Computed values

compound  space group  theory  remark  result  expt.
MgLa2Ga3  P4/mmm  HSE06  -  elastic stiffness constant C33 113.5 GPa; elastic stiffness constant C44 41.70 GPa; VRH Poisson's ratio 0.257  -
dibismuth triselenide  P21/m, No. 11  HSE06  without LO-TO splitting  highest-frequency Γ mode without LO–TO splitting 180 1/cm  Bi2Se3 (R-3m): highest zone-centre phonon 180 cm⁻¹ (bulk A1g(2) mode, cooled in He-flow cryostat, Raman scattering)